Simulation summary

## intermetallic Ca4PtSn3 [#25]
DFT-r2SCAN results
zz component of the Pt electric-field-gradient tensor in its principal axis system: -13.1 ×10²¹ V/m²
Pt quadrupolar asymmetry parameter η_Q: 0.27

## Cd2HgTe2Se [#36]
r2SCAN+rVV10 results
root mean square displacement (RMSD) of Te along the crystallographic a axis at 298 K: 0.144 angstrom
rms vibrational amplitude of Te in the b direction at 298 K: 0.142 angstrom
u_rms of Te along c at 298 K: 0.138 angstrom
root mean square displacement (RMSD) of Se along the crystallographic a axis at 298 K: 0.135 angstrom
rms vibrational amplitude of Se in the b direction at 298 K: 0.146 angstrom
u_rms of Se along c at 298 K: 0.147 angstrom

## intermetallic La5Ir2Ag2 [#64]
DFT-r2SCAN results
zz component of the Ir electric-field-gradient tensor in its principal axis system: -10.3 ×10²¹ V/m²
Ir quadrupolar asymmetry parameter η_Q: 0.20
Ir quadrupolar coupling constant C_Q (absolute value): 203 MHz
highest nuclear quadrupole resonance frequency of iridium: 102 MHz
Ag quadrupolar asymmetry parameter η_Q: 0.13

## LiLaGe2 (lithium lanthanum germanide) [#62], p-type conduction
HSE06 + spin-orbit coupling results
peak thermoelectric power factor per relaxation time at 300 K: 0.41 ×10¹⁰ W/(m K² s)
peak thermoelectric power factor per relaxation time at 600 K: 0.42 ×10¹⁰ W/(m K² s)

## Sr2ZnN2 [I4/mmm], Mn on Zn's site, in the growth that favours it most
r2SCAN with HSE06 band edges results
formation energy with the Fermi level at midgap: 0.93 eV

## Nb2O13Se4 [#7], Hf atom occupying a Nb lattice site (Hf(Nb)), Wyckoff 2a (0.35, 0.49, 0.89), at the chemical potential limit that most favors the defect
r2SCAN with HSE06 band edges results
formation energy with the Fermi level at midgap: 0.70 eV

## β-WLa2O6 [#19], conduction electrons
DFT-HSE06 results
remark: The electrons are so heavy that they may hop rather than move in bands, which the calculation assumes
peak thermoelectric power factor per relaxation time at 300 K: 4.5 ×10¹⁰ W/(m K² s)
peak thermoelectric power factor per relaxation time at 600 K: 4.3 ×10¹⁰ W/(m K² s)
peak thermoelectric power factor per relaxation time at 900 K: 4.2 ×10¹⁰ W/(m K² s)

## Cs3LiIrO4 (cesium lithium iridium oxide) [#15]
DFT-r2SCAN results
Ir quadrupolar coupling constant C_Q (absolute value): 1017 MHz
highest nuclear quadrupole resonance frequency of iridium: 510 MHz

## YFe11Si (yttrium iron silicide) [#12]
r2SCAN + spin-orbit coupling results
m_orb(Y) for M ∥ [1 0 −0.05]: -0.007 μB
m_orb(Si) for M ∥ [1 0 −0.05]: -0.002 μB
m_orb(Y) for M ∥ [0.59 0 1]: -0.004 μB
m_orb(Si) for M ∥ [0.59 0 1]: -0.002 μB

## ErAu2 on β-Ga2O3(-201)
DFT-r2SCAN results
interface energy: -0.62 J/m²

## Y4ScRu5 [P4/mmm], neutral Y vacancy, site 2g at 0 0 0.19, Y-rich
DFT-r2SCAN results
remark: ends as Ru on Y's site beside a vacancy of Ru
net magnetic moment change Δμ: 0.0 μB

## 3R-calcium digermanide
HSE06 + spin-orbit coupling results
carrier concentration n = p in the undoped material at 300 K: 3.9e+20 per cm³
carrier concentration n = p in the undoped material at 600 K: 4.1e+20 per cm³
carrier concentration n = p in the undoped material at 900 K: 4.4e+20 per cm³

## Li3AlMo2O14As2 [#2], p-type conduction
r2SCAN + spin-orbit coupling results
peak thermoelectric power factor per relaxation time at 600 K: 19 ×10¹⁰ W/(m K² s)

## MgCrRh6 [P4/mmm]
DFT-r2SCAN results
AFM–PM transition temperature T_N: 388 K
Curie–Weiss temperature: 413 K
width of the magnon spectrum: 343 meV
maximum spin-wave velocity: 37 km s⁻¹

## HgGeI4 [#12]
r2SCAN+rVV10 results
zz component of the Hg electric-field-gradient tensor in its principal axis system: 1.51 ×10²¹ V/m²
Hg quadrupolar asymmetry parameter η_Q: 0.38
Hg quadrupolar coupling constant C_Q (absolute value): 14.2 MHz
highest nuclear quadrupole resonance frequency of mercury: 7.25 MHz

## intermetallic VMoCoPt [#47]
DFT-r2SCAN results
Curie–Weiss temperature: -146 K

## HgTlAsS3 [#64]
HSE06 + spin-orbit coupling results
undoped electrical conductivity over relaxation time at 900 K: 2.4e-05 ×10¹⁸ per Ω m s

## Li2AgNpSe4 (lithium silver neptunium selenide) [#10]
DFT-r2SCAN results
nearest-neighbour bond length d(Ag–Se): 2.71 angstrom
nearest-neighbour bond length d(Li–Se): 2.71 angstrom
nearest-neighbour bond length d(Np–Se): 2.75 angstrom

## intermetallic Y2NiRh3 [#194]
r2SCAN + spin-orbit coupling results
orbital moment of Rh for c-axis magnetisation: 0.013 μB
μ_orb of Rh (spins ∥ a): 0.020 μB

## Na2MgPaTe4 (sodium magnesium protactinium telluride) [#10]
r2SCAN+rVV10 results
mean energy of the filled tellurium 5p states measured from the valence band edge: -2.39 eV

## intermetallic SrCa2Al2 [#12]
DFT-r2SCAN results
volume: 34.4 Å^3/atom

## intermetallic MnRh2Ir [#139], recoil-free γ-ray resonance absorption by iridium-193
DFT-r2SCAN results
ΔE_Q(Ir): -0.21 mm/s
zz component of the Ir electric-field-gradient tensor in its principal axis system: -1.36 ×10²¹ V/m²
Ir quadrupolar asymmetry parameter η_Q: 0.00

## Gd3OsO7 (gadolinium osmium oxide) [#38], recoil-free γ-ray resonance absorption by osmium-189
DFT-r2SCAN results
Os quadrupole coupling constant: 8.33 mm/s
zz component of the Os electric-field-gradient tensor in its principal axis system: 11.7 ×10²¹ V/m²
Os quadrupolar asymmetry parameter η_Q: 0.59

## La6RhBr10 [P-1]
r2SCAN+rVV10 results
enthalpy of formation: -1.92 eV per atom

## MgVIr2 [P4/mmm], 193Ir Mössbauer spectrum
DFT-r2SCAN results
ΔE_Q(Ir): 2.99 mm/s
zz component of the Ir electric-field-gradient tensor in its principal axis system: 19.4 ×10²¹ V/m²
Ir quadrupolar asymmetry parameter η_Q: 0.00

## Ba3AcIr2O9 (barium actinium iridium oxide) [#194], recoil-free γ-ray resonance absorption by iridium-193
DFT-r2SCAN results
ΔE_Q(Ir): 4.75 mm/s
zz component of the Ir electric-field-gradient tensor in its principal axis system: 30.8 ×10²¹ V/m²
Ir quadrupolar asymmetry parameter η_Q: 0.00

## AgAu(CN)4 [P2/c], 197Au Mössbauer spectrum
DFT-r2SCAN results
ΔE_Q(Au): 6.77 mm/s
zz component of the Au electric-field-gradient tensor in its principal axis system: 63.8 ×10²¹ V/m²
Au quadrupolar asymmetry parameter η_Q: 0.02

## CrVMo2O6 (chromium vanadium molybdenum oxide) [#146]
DFT-r2SCAN results
AFM–PM transition temperature T_N: 338 K
mean-field estimate of the ordering temperature: 606 K

## intermetallic CrNi5Pt6 [#71]
r2SCAN + spin-orbit coupling results
magneto-crystalline anisotropy energy E_MCA: 0.14 meV per magnetic atom

## MgCu2 [Fd-3m]
vdW-DF2 results
c33: 99.0 GPa
c44: 33.4 GPa
c66: 33.4 GPa
experimental value: C44 42.3 GPa

## Cu(100) (Fm-3m) on PdSe2(001) (Pbca)
r2SCAN+rVV10 with HSE06 band edges results
remark: this method failed a lab check: a barrier's change between two metals on one substrate
Schottky barrier to the conduction band: 0.26 eV

## ZnTaO3 [P-1]
r2SCAN + spin-orbit coupling results
carrier concentration n = p in the undoped material at 900 K: 4.1e+14 per cm³